{"compound": "In-Ga-Zn oxide (amorphous, 1:4:1 metal atomic ratio)", "system": "Ga atom (bonded to 4 O; 3.81 Å from the defect) at an O vacancy with one H 3.1 Å away (charge -1; as H on metal; the missing O was bonded to 3 Ga; the metals nearest to the vacant site are Ga at 1.6 Å, Ga at 2.3 Å, Ga at 2.6 Å, Ga at 3.0 Å and Zn at 3.2 Å)", "method": "DFT (r2SCAN)", "remark": "not checked against measurements; a learned potential made the glass; it may ionize in a larger cell; metals trap two of the electrons, and in HSE06 such forms are almost never as stable as charge +1; includes a lasting rearrangement of the glass; without the cell's charged background, about 0.2 eV higher per unit of positive charge; with the core hole its sign may differ", "initial-state Ga 1s binding-energy shift (relative to its element's mean in the defect-free film) [eV]": 0.48, "initial-state Ga 1s binding-energy shift (relative to the same atom without the defect) [eV]": 0.20}
{"compound": "glassy Ga2O3", "system": "Ga atom (bonded to 4 O; 3.44 Å from the defect) at interstitial H (charge -1; as H on metal; nearest metals Ga at 1.6 Å, Ga at 1.8 Å, Ga at 3.3 Å, Ga at 3.3 Å and Ga at 3.4 Å)", "method": "DFT (r2SCAN)", "remark": "not checked against measurements; a learned potential made the glass; usually not the lowest form at this charge; without the cell's charged background, about 0.2 eV higher per unit of positive charge; with the core hole its sign may differ", "initial-state Ga 1s binding-energy shift (relative to its element's mean in the defect-free film) [eV]": 0.08, "initial-state Ga 1s binding-energy shift (relative to the same atom without the defect) [eV]": -0.04}
{"compound": "amorphous In-Ga-O with In:Ga = 1:2", "system": "Ga atom (bonded to 5 O; to 4 O without the defect; 2.42 Å from the defect) at interstitial H (charge +1; as a hydroxyl; nearest metals Ga at 2.4 Å, In at 2.6 Å, Ga at 3.1 Å, Ga at 3.2 Å and In at 3.2 Å)", "method": "DFT (r2SCAN)", "remark": "not checked against measurements; a learned potential made the glass; includes a lasting rearrangement of the glass; without the cell's charged background, about 0.2 eV higher per unit of positive charge; with the core hole its sign may differ", "initial-state Ga 1s binding-energy shift (relative to its element's mean in the defect-free film) [eV]": 0.08, "initial-state Ga 1s binding-energy shift (relative to the same atom without the defect) [eV]": 0.14}
{"compound": "amorphous InGaZnO4 cooled from the melt at 3 K/ps", "system": "Ga atom (bonded to 4 O; 2.70 Å from the defect) at an O vacancy (charge +2; the missing O was bonded to 2 In and 2 Zn; nearest metals Zn at 2.1 Å, In at 2.2 Å, In at 2.3 Å, Zn at 2.5 Å and Ga at 2.7 Å)", "method": "DFT (r2SCAN)", "remark": "not checked against measurements; a learned potential made the glass; includes a lasting rearrangement of the glass; without the cell's charged background, about 0.2 eV higher per unit of positive charge; with the core hole its sign may differ", "initial-state Ga 1s binding-energy shift (relative to its element's mean in the defect-free film) [eV]": 0.27, "initial-state Ga 1s binding-energy shift (relative to the same atom without the defect) [eV]": 0.27}